According to PET-OMat-S (machine-learned potential), ordered Hf₀.₅Zr₀.₅NiAuAl [P3̄m1] (2:2 superlattice) has a single-crystal elastic constant C44 of 58.50 GPa, a Poisson's ratio (Hill) of 0.323, a longitudinal sound velocity vl (polycrystalline) of 4.543 km s⁻¹, an aggregate shear-wave velocity VS of 2.325 km s⁻¹ and a Debye temperature from elastic constants of 303.8 K.
According to PET-OMat-S (machine-learned potential), TiNbAl₂ [P4/mmm] (2:2 superlattice) has a single-crystal elastic constant C44 of 102.7 GPa, a Poisson's ratio (Hill) of 0.318, a longitudinal sound velocity vl (polycrystalline) of 6.335 km s⁻¹, an aggregate shear-wave velocity VS of 3.271 km s⁻¹ and a Debye temperature from elastic constants of 427.3 K.
At the SevenNet-l3i5 (machine-learned potential) level, TaCoNiSi₃ [R3m] (remark: doubtful: it relaxed to a cell whose proportions differ from the given one's by over 8%) shows a single-crystal elastic constant C44 of 49.07 GPa, a Poisson's ratio (Hill) of 0.388, a longitudinal sound velocity vl (polycrystalline) of 5.480 km s⁻¹, an aggregate shear-wave velocity VS of 2.347 km s⁻¹ and a Debye temperature from elastic constants of 326.5 K.
At the r²SCAN level, BaAgSb [P63/mmc] shows a single-crystal elastic constant C44 of 25.53 GPa, a Poisson's ratio (Hill) of 0.231, a longitudinal sound velocity vl (polycrystalline) of 3.579 km s⁻¹, an aggregate shear-wave velocity VS of 2.118 km s⁻¹ and a Debye temperature from elastic constants of 220.4 K.
According to Stillinger-Weber (force field), Zn2TeSe [I-42d] has a single-crystal elastic constant C44 of 38.57 GPa, a highest Γ-point phonon frequency of the simulation cell of 317.8 cm^-1, a Poisson's ratio (Hill) of 0.312, a longitudinal sound velocity vl (polycrystalline) of 4.630 km s⁻¹, an aggregate shear-wave velocity VS of 2.418 km s⁻¹ and a Debye temperature from elastic constants of 273.2 K.
According to SevenNet-l3i5 (machine-learned potential), Sc2AuCd [P4/mmm] has a single-crystal elastic constant C44 of 30.54 GPa, a highest Γ-point phonon frequency of the simulation cell of 208.8 cm^-1, a Poisson's ratio (Hill) of 0.370, a longitudinal sound velocity vl (polycrystalline) of 3.641 km s⁻¹, an aggregate shear-wave velocity VS of 1.652 km s⁻¹ and a Debye temperature from elastic constants of 199.5 K.
According to r²SCAN, SiSe2 [I-42d] has a single-crystal elastic constant C44 of 29.22 GPa, a Poisson's ratio (Hill) of 0.215, a longitudinal sound velocity vl (polycrystalline) of 3.502 km s⁻¹, an aggregate shear-wave velocity VS of 2.110 km s⁻¹ and a Debye temperature from elastic constants of 233.2 K.
According to PET-OMat-S (machine-learned potential), Al₂SSe₂ [I4₁md] has a single-crystal elastic constant C44 of 19.02 GPa, a highest Γ-point phonon frequency of the simulation cell of 481.5 cm^-1, a Poisson's ratio (Hill) of 0.216, a longitudinal sound velocity vl (polycrystalline) of 4.275 km s⁻¹, an aggregate shear-wave velocity VS of 2.572 km s⁻¹ and a Debye temperature from elastic constants of 278.4 K.